Simulation summary

| Crystal | Space group | Case | Functional | Remark | Result |
|---|---|---|---|---|---|
| Cs2SeI4 | No. 139 | +1.2% isotropic strain within the (001) plane | DFT-PBEsol | without LO-TO splitting | maximum zone-center phonon frequency (no LO-TO splitting) 151 1/cm |
| SrRhAs | P63/mmc | - | DFT (r2SCAN) | - | formation energy -0.93 eV/atom |
| Pb2AlTaO6 | Fm-3m | - | GAM | - | B_0 162 GPa |
| InAl3N3P | No. 6 | (001)-plane biaxial strain: -2.25%, cell clamped out of plane | DFT (r2SCAN) | - | avg. NN distance r_NN 1.943 angstrom; shortest P nearest-neighbour distance 2.228 angstrom; d_max from P to its first coordination shell 2.300 angstrom |
| CaZr2TeO8 | No. 65 | -1.5% isotropic strain within the (001) plane | r2SCAN+rVV10 | - | energy relative to the unstrained structure 5.973 meV atom⁻¹; mean in-plane stress σ_∥ (positive = tensile) -5.086 GPa |
| OsOCl2 | Immm | - | vdW-DF-cx | - | density of states N(E) averaged over approximately E_F ± 0.2 eV 0.223 states/eV per atom; mean Fermi speed 8.008 10⁵ m/s |
| BaCd2AgZn | No. 107 | - | r2SCAN+D3(BJ)+SOC | - | computed energy band gap 0.00 eV |
| K2TeBr4I2 | No. 87 | -3% isotropic strain within the (001) plane | DFT (r2SCAN) | - | a-axis lattice constant 7.408 angstrom; c-axis lattice parameter 11.82 angstrom; ρ 3.991 g/cm^3; avg. NN distance r_NN 2.950 angstrom; shortest Br nearest-neighbour distance 2.715 angstrom; d_max from Br to its first coordination shell 2.715 angstrom |
| Li2AgAl | F-43m | - | optPBE-vdW | - | computed energy band gap 0.00 eV |
| NaYAs2O7 | No. 5 | uniaxial strain ε = +1% along [100] | DSH | - | computed energy band gap 8.10 eV |
| Au2As | No. 225 | - | RPA@r2SCAN | - | formation energy 0.28 eV/atom |
| BaMg3O4 | No. 221 | - | MACE-MPA-0 (machine-learned potential) | - | cell volume per atom 14.3 A^3/atom |
| ordered ZnSn0.5Si0.5O3 | No. 146 | - | HSE06+BSE | - | index of refraction n at a wavelength of 589 nm accounting for electron-hole attraction 2.002 |
| TiSi2-type RuAl2 | - | +1% isotropic strain within the (100) plane | DFT-PBEsol | - | lowest Γ-point phonon frequency excluding acoustic modes (imaginary reported as negative) 133.2 1/cm |
| Mo3TiC2Ge2 | No. 156 | - | DFT-PBEsol | without LO-TO splitting | maximum zone-center phonon frequency (no LO-TO splitting) 676 1/cm |
| ordered Cs0.5Rb0.5ZnI3 | No. 8 | - | DFT (r2SCAN) | - | max. Γ phonon freq. (computed cell) 195.5 1/cm; E_mix (ref. CsZnI3 and RbZnI3, both Cmc21) 0.172 meV atom⁻¹ |
| Cd2HgSSe2 | No. 156 | - | HLE17 | - | computed energy band gap 0.86 eV |
| MoPt3Al2 | No. 123 | - | DFT-PBEsol | without LO-TO splitting | maximum zone-center phonon frequency (no LO-TO splitting) 354 1/cm |
| V6Mn4CoPd | No. 139 | - | PET-OMat-S (machine-learned potential) | - | isotropic shear modulus μ (Hill approximation) 72.11 GPa; aggregate Young's modulus Y (VRH) 193.5 GPa; max. Γ phonon freq. (computed cell) 316.5 1/cm; E_mix (ref. V3Mn2Co and V3Mn2Pd, both P4/mmm) 37.46 meV atom⁻¹; Hill-averaged Poisson ratio 0.342; longitudinal wave velocity of the polycrystalline aggregate 6.235 km/s |
| KAlSeTe | I212121 | +3.6% uniaxial strain along [010] | DFT (LDA) | - | energy relative to the unstrained structure 5.133 meV atom⁻¹; uniaxial stress (tension positive) 1.502 GPa |
| K2LiInBr2Cl4 | P1 | - | DFT-PBEsol | - | ε_s 7.0 |
| bromine pentafluoride (BrF5) | No. 36 | external pressure of 1.5 GPa | r2SCAN+D3(BJ) | - | computed E_g (direct) 4.179 eV |
| Sr4MgSe5 | No. 166 | - | DFT-PBEsol | without LO-TO splitting | maximum zone-center phonon frequency (no LO-TO splitting) 256 1/cm |
| SrCu | No. 63 | - | DFT (r2SCAN) | - | ρ(300 K) 14.1 uOhm cm |
| ordered In0.5Ga0.5P0.75As0.25 | No. 160 | - | DFT-PBEsol | - | formation energy -0.26 eV/atom |
| SnHfO4 | No. 47 | - | DFT-PBEsol | - | cell volume per atom 12.4 A^3/atom |
| ordered Mg0.5Cd0.5S0.5Se0.5 | No. 25 | +0.8% isotropic strain within the (010) plane | DFT-PBEsol | without LO-TO splitting | maximum zone-center phonon frequency (no LO-TO splitting) 326 1/cm |
| L12 Pt3Mg | - | - | LDA (VWN)+SOC | doubtful | density of states N(E) averaged over approximately E_F ± 0.2 eV 0.947 states/eV per atom; mean Fermi speed 3.623 10⁵ m/s |
| ordered GaBr2I0.5Cl0.5 | No. 8 | - | r2SCAN+D3(BJ) | - | m_e* 0.96 mₑ |
| Nb5VIn2 | No. 139 | - | DFT-PBEsol | - | density of states N(E) averaged over approximately E_F ± 0.4 eV 0.663 states/eV per atom; isotropic shear modulus μ (Hill approximation) 59.37 GPa; aggregate Young's modulus Y (VRH) 157.8 GPa; max. Γ phonon freq. (computed cell) 249.4 1/cm; E_mix (ref. Nb3In and V3In, both P4/mmm) 33.88 meV atom⁻¹; Hill-averaged Poisson ratio 0.329 |
| ordered Sn0.5Ge0.5Se2 | No. 82 | - | DFT (r2SCAN) | - | a-axis lattice constant 6.051 angstrom; c-axis lattice parameter 9.953 angstrom; ρ 4.622 g/cm^3; avg. NN distance r_NN 2.397 angstrom |
| BaSeSO6 | No. 146 | +1.6% isotropic strain within the (0001) plane | r2SCAN+D3(BJ) | - | lowest Γ-point phonon frequency excluding acoustic modes (imaginary reported as negative) 22.11 1/cm |